* BaAuO<sub>2</sub> (barium gold oxide) (No. 194), (11-20) surface, 6.3 Å thick layer: DFT (PBEsol) (remark: doubtful: a missing or small moment may come from starting with too little spin, or none) near-Fermi-level density of states (DOS, window half-width ≈ 0.2 eV) 1.644 states/eV per atom
* Ge<sub>3</sub>Te<sub>4</sub> (No. 166): r2SCAN meta-GGA (remark: doubtful) near-Fermi-level density of states (DOS, window half-width ≈ 0.2 eV) 0.494 states/eV per atom
* intermetallic CoCuSn<sub>2</sub> (10-10) (No. 164), 13.8 Å thick layer: r2SCAN meta-GGA near-Fermi-level density of states (DOS, window half-width ≈ 0.2 eV) 0.632 states/eV per atom
* intermetallic Pt<sub>3</sub>Ag<sub>5</sub> (110) (No. 123), 7.9 Å thick layer: BLYP near-Fermi-level density of states (DOS, window half-width ≈ 0.2 eV) 0.648 states/eV per atom
* Au3Al2 (Pnma), (100) surface, 11.9 Å film: DFT (PBEsol) near-Fermi-level density of states (DOS, window half-width ≈ 0.2 eV) 0.356 states/eV per atom
* intermetallic YPd<sub>6</sub>Zn<sub>5</sub>, slab cut parallel to the (010) plane, ~12 Å thick ({110} of the parent tetragonal lattice), outermost Pd replaced by Ni: HSE06 hybrid DFT near-Fermi-level density of states (DOS, window half-width ≈ 0.2 eV) 0.340 states/eV per atom
* intermetallic HfCuZn (10-10) (No. 189), 11.7 Å thick layer: HSE12 near-Fermi-level density of states (DOS, window half-width ≈ 0.2 eV) 0.458 states/eV per atom
* Mg3HfNi4 (P4/mmm), (110) surface, 6.5 Å film: GAM (remark: doubtful) near-Fermi-level density of states (DOS, window half-width ≈ 0.2 eV) 0.567 states/eV per atom
* HfAuAg, (110) film, about 8 Å thick: HSE06 hybrid DFT near-Fermi-level density of states (DOS, window half-width ≈ 0.2 eV) 0.405 states/eV per atom
* Pd2Te, (001) film, about 12 Å thick, with Ni for the outermost Pd: r2SCAN meta-GGA near-Fermi-level density of states (DOS, window half-width ≈ 0.2 eV) 0.640 states/eV per atom
* intermetallic Ca<sub>3</sub>PdCu (010) (No. 11), 4.2 Å thick layer: GAM near-Fermi-level density of states (DOS, window half-width ≈ 0.2 eV) 0.660 states/eV per atom
* ScZrN<sub>2</sub> (scandium zirconium nitride) (No. 123): HLE17 near-Fermi-level density of states (DOS, window half-width ≈ 0.2 eV) 0.249 states/eV per atom, ⟨v<sub>F</sub>⟩ 7.954 10⁵ m/s